[r2SCAN] Mg5Ag4Ga4 (I4/m): mean Bader basin volume (Mg) = 7.7 Å³, mean Bader basin volume (Ag) = 32.7 Å³, mean Bader basin volume (Ga) = 19.3 Å³
[r2SCAN] Sc2AsO2 (I4/mmm): reflectance (450 nm) = 22 %, reflectance (550 nm) = 11 %, reflectance (633 nm) = 61 %, reflectance (650 nm) = 63 %
[r2SCAN] triclinic AmB2O4Cl (P-1, #2): site moments (Am) = 5.49 μB
[r2SCAN+rVV10] cubic Fr2NaInCl6 (Fm-3m, #225): electrons per atom (filled shells, In 5s) = 0.8, band centre from the valence band top (filled shells, In 5s) = -5.91 eV, electrons per atom (filled shells, In 5p) = 1.4, electrons per atom (filled shells, Cl 3p) = 5.6, band centre from the valence band top (filled shells, Cl 3p) = -0.98 eV
[r2SCAN] orthorhombic ScTi2N2 (Immm, #71): interband ε2 (0.5 eV) = 26, interband ε2 (0.75 eV) = 21, interband ε2 (1 eV) = 19, interband ε2 (1.25 eV) = 18, interband ε2 (1.5 eV) = 18, interband ε2 (2 eV) = 13
[r2SCAN] tetragonal Ba2ScPd4Sn3 (P-4m2, #115): density = 7.51 g/cm³
[r2SCAN+rVV10] Rb6ICl5 (C2/m): distance to the next valence band = 0.00 eV
[r2SCAN+rVV10 shifted to the HSE06 gap] Rb4InSbBr12 (P4/mmm): refractive index at 589 nm (across c) = 1.64, refractive index at 589 nm (along c) = 1.61